KCaI3 (R-3) by PBEsol -> bulk modulus B$_0$ 13 GPa
hcp iron (P6$_3$/mmc, hexagonal) by r2SCAN -> bulk modulus B$_0$ 321 GPa [lab value: Fe (Im-3m): bulk modulus 165 GPa]
RbIrTe$_2$ (P6$_3$/mmc, hexagonal) by PBEsol -> bulk modulus B$_0$ 48 GPa
chalcopyrite MgSnAs$_2$ by PBEsol -> bulk modulus B$_0$ 51 GPa